Task: estimate the r2SCAN+rVV10 result for tetragonal La4Mn3RuSi4 (P-4m2, tetragonal).
Answer: modulus of rigidity (G) 40 GPa and Young's modulus (Y) 100 GPa

Q: What does r2SCAN meta-GGA give for rhombohedral Sr3Si9B36C (R3m, rhombohedral)?
A: The modulus of rigidity (G) is 161 GPa and the Young's modulus (Y) is 364 GPa.

Q: What does r2SCAN meta-GGA give for cubic Sc2OsIr (Fm-3m, cubic)?
A: The modulus of rigidity (G) is 86 GPa and the Young's modulus (Y) is 222 GPa.

Q: What does r2SCAN+U give for triclinic CuVO3 (P-1, triclinic)?
A: The modulus of rigidity (G) is 18 GPa and the Young's modulus (Y) is 47 GPa.

Task: estimate the r2SCAN meta-GGA result for hexagonal Mg2Pt3O8 (P63mc, hexagonal).
Answer: modulus of rigidity (G) 61 GPa and Young's modulus (Y) 161 GPa

Q: What does r2SCAN meta-GGA give for cubic ScHf3 (Pm-3m, cubic)?
A: The modulus of rigidity (G) is 41 GPa and the Young's modulus (Y) is 106 GPa.

Task: estimate the r2SCAN meta-GGA result for orthorhombic SrPdCu (Pnma, orthorhombic).
Answer: modulus of rigidity (G) 25 GPa and Young's modulus (Y) 66 GPa

Task: estimate the r2SCAN meta-GGA result for tetragonal Dy2O2Te (I4/mmm, tetragonal).
Answer: modulus of rigidity (G) 44 GPa and Young's modulus (Y) 114 GPa